HBr/Ti(0001), clean surface, associative (non-dissociative) adsorption at 0.84 nm⁻²
functional: rev-vdW-DF2
remark: the same calculation in r2SCAN+rVV10 missed its lab check; the program warned about an electronic state; at best metastable, as a reacted form is lower in r2SCAN+rVV10
E<sub>ad</sub> (negative values indicate attraction to the surface): -0.46 eV

a Ge dangling bond (backed by three Ge) near the interface of nitrided GeO2 on Ge(001), 0.9 Å into the Ge from interface 1
functional: HISS
remark: one site in one model; the same calculation in HSE06 failed its lab check on Si and SiC
energy of the 0/-1 charge transition level above the valence-band maximum of germanium: 0.27 eV

Al<sub>3</sub>Nb (I4/mmm), O<sub>i</sub> diffusion
functional: RPBE on rescaled r2SCAN geometries
remark: not checked against measurements
activation barrier for 3D migration neglecting zero-point vibrational energy: 1.19 eV
migration energy E<sub>m</sub> for three-dimensional diffusion including r2SCAN ZPE: 1.20 eV

free-standing fluorite-type CeO<sub>2</sub> (Fm-3m) nanosheet with (110) faces and 8 cation layers, exchange of one O for 2 F on both faces, 1 per face per 42 Å² cell
functional: r2SCAN+rVV10
remark: not checked against measurements
vertical distance from cation layer 1 to cation layer 2, counted from the surface and averaged over the upper and lower faces: 1.799 Å
vertical distance from cation layer 2 to cation layer 3, counted from the surface and averaged over the upper and lower faces: 1.975 Å
vertical distance from cation layer 3 to cation layer 4, counted from the surface and averaged over the upper and lower faces: 1.894 Å
vertical distance from cation layer 4 to cation layer 5, counted from the surface and averaged over the upper and lower faces: 1.939 Å

solid Mo(C5H4tBu)2Cl2, molecular crystal, space group P21
functional: r2SCAN+rVV10//rev-vdW-DF2
remark: the same calculation in rev-vdW-DF2 missed its lab check on differences between like compounds; melting and decomposition are ignored
log10(p<sub>vap</sub>/Pa) at 25 °C: -11.4
log10(p<sub>vap</sub>/Pa) at 225 °C: -0.1
log10(p<sub>vap</sub>/Pa) at 275 °C: 1.4
log10(p<sub>vap</sub>/Pa) at 325 °C: 2.7
solid–vapour equilibrium temperature at 1 Torr: 575 K

solution-phase reaction HF + GeH<sub>2</sub>F(SiH<sub>3</sub>) → GeHF<sub>2</sub>(SiH<sub>3</sub>) + H<sub>2</sub> (solvent: water), purely implicit solvation in pure water, undissociated molecules at 1 M
functional: LC-ωPBE-D3(BJ)/SMD//B3LYP-D4
remark: checked against only a few measurements; the continuum hydrates HF too weakly
Gibbs free energy of reaction at 25 °C: -39.1 kJ/mol

coincidence interface of B20 CoSi(001) with TiN(001), coincidence-site match of 4:9 surface cells, θ = 0°, TiN strain -2.4%, -2.4%
functional: r2SCAN
remark: an idealized interface; the interface was relaxed in a higher electronic state
nearest-neighbor Co-N distance across the interface: 2.12 Å
nearest-neighbor Co-Ti distance across the interface: 2.52 Å
nearest-neighbor Si-N distance across the interface: 2.31 Å
nearest-neighbor Si-Ti distance across the interface: 2.54 Å

rock-salt phase of AlN containing 4.17 at.% Ti (cation basis) and 4.17 at.% C (anion basis), zero pressure, one Al<sub>46</sub>Ti<sub>2</sub>C<sub>2</sub>N<sub>46</sub> SQS
functional: LDA
remark: not checked against measurements
unit-cell parameter a: 4.029 Å

Ti-site co-substituted SrTiO<sub>3</sub> perovskite (1 Ga + 1 Nb, 4-f.u. cell), stress-free P4 cell, most stable ordering found, pseudocubic frame with a ≤ b ≤ c
functional: r2SCAN+rVV10
remark: not checked against measurements
cell parameter a: 3.897 Å
unit-cell edge length b: 3.897 Å
cell parameter along the c axis: 3.951 Å
cell volume per formula unit: 60.01 Å3
mean metal–anion–metal bridging angle between octahedra: 172.1 deg

the reaction Ir(CH2CHCH2)* → Ir(CH2CHCH)* + H* on Si-terminated IrSi(011) (axes b < a < c)
functional: harmonic transition-state theory on r2SCAN+rVV10//rev-vdW-DF2
remark: the same calculation in rev-vdW-DF2 missed its lab check on barriers; the barrier may be too low, as DFT didn't follow the whole path
log10 k<sub>fwd</sub> (s⁻¹) at 200 °C: -2.0
log10 k<sub>fwd</sub> (s⁻¹) at 300 °C: 0.5
log10 k<sub>fwd</sub> (s⁻¹) at 400 °C: 2.3
log10 of the site-normalized backward rate constant in s⁻¹ at unit coverages, 300 °C: 3.7

CHCH2CCCHCHC adsorbed on Ir(211)
functional: optB88-vdW//rev-vdW-DF2
remark: the same calculation in rev-vdW-DF2 missed its lab check
energy of formation from CH<sub>4</sub>(g) and H<sub>2</sub>(g): 6.49 eV

reaction Ti(CH3)Cl3(g) + 2 SiCl4(g) + 6 H2(g) → TiSi2(s) + CH4(g) + 11 HCl(g)
functional: RPBE//rev-vdW-DF2
remark: this method missed its lab check, putting depositions too far uphill
electronic energy of reaction: 6.75 eV
Gibbs reaction energy at 200 °C, all gases at 1 bar each: 4.73 eV
Gibbs reaction energy at 300 °C, all gases at 1 bar each: 4.28 eV
Gibbs reaction energy at 400 °C, all gases at 1 bar each: 3.84 eV

surface-hydroxylated hexagonal La<sub>2</sub>O<sub>3</sub>(0001) with a rearranged, OH-bearing structure, after adsorption of 3.3 × 10¹⁴ HF molecules/cm², surface unit cell of 1.20 nm²
functional: r2SCAN+rVV10
remark: a rebuilt layer, which a real surface needn't reach; from a provisional projection
avg. ICOHP (La–O back bonds, intact), before modification, surface La binding 1 added F: -3.58 eV
mean ICOHP of the intact La–O back bonds after modification, for surface La bonded to 1 added F: -3.43 eV

wurtzite Al<sub>0.75</sub>Sc<sub>0.25</sub>N:Be (12.5% of cation sites) with compensating N vacancies (4.17% of N sites), σ = 0, monodomain, single SQS configuration, Al<sub>30</sub>Sc<sub>12</sub>Be<sub>6</sub>N<sub>46</sub>
functional: r2SCAN+rVV10
remark: not checked against measurements
C<sub>11</sub>: 291 GPa
C<sub>12</sub>: 133 GPa
C<sub>13</sub>: 117 GPa
C<sub>33</sub>: 192 GPa
C<sub>44</sub>: 95 GPa

elementary step SiF<sub>2</sub>N(CH<sub>3</sub>)<sub>2</sub>* → N(CH<sub>3</sub>)<sub>2</sub>* + SiF<sub>2</sub>* on CoSi(100) with mixed Co/Si termination
functional: harmonic transition-state theory on rev-vdW-DF2
remark: this method missed its lab check on barriers
log10 k<sub>fwd</sub> (s⁻¹) at 200 °C: 4.5
log10 k<sub>fwd</sub> (s⁻¹) at 300 °C: 6.1
log10 k<sub>fwd</sub> (s⁻¹) at 400 °C: 7.2
log10 of the site-normalized backward rate constant in s⁻¹ at unit coverages, 300 °C: 10.1

aqueous [NiF3(H2O)3], octahedral, doublet
functional: ωB97M-V/SMD//B3LYP-D4 with no outer waters
lowest Ni–F WBI: 0.40
largest Wiberg index of any bond between nickel and fluorine: 0.42
smallest Wiberg bond order among the Ni–OH2 bonds: 0.18
maximum nickel–water bond order (Wiberg): 0.26